When K2TaNbO6 (space group R3m) is calculated with PBE0@PBE, the theoretical band gap is 4.76 eV. Measurements on KTa0.5Nb0.5O3 (alloy) find a band gap of 3.6 eV. We ran DFT (LDA) on CsPbClBr2 (space group P4/mmm) and found that its electron band mass is 0.17 m_0. When pyrochlore lanthanum zirconium oxide is calculated with SCAN (remark: doubtful), the orientationally averaged effective hole mass (harmonic average) is 0.832 m_0. We ran GFN1-xTB (tight binding) on CaF2-type cobalt disilicide (under biaxial strain of -3% in the (001) plane, other dimensions fixed) and found that its lowest zone-center optical phonon frequency (negative if imaginary) is 345.3 cm^-1. When PbHgSSe (space group P4/mmm) is calculated with AM05, the E_form is -0.25 eV atom⁻¹. When 6H-ZnS (space group P63mc) is calculated with DFT-PBE, the orientationally averaged effective hole mass (harmonic average) is 0.398 m_0. When ZnS (phase not stated) is measured, the hole mass is 0.59 m_e. We ran DFT (r2SCAN) on an isolated sheet of Mo2SSe3 (uniaxial strain of +1% parallel to the shortest primitive vector) (remark: doubtful) and found that its E_vac − E_CBM is 3.97 eV. We ran PBE0@PBE on Mg2GeSnO6 (space group R3) and found that its theoretical band gap is 5.75 eV.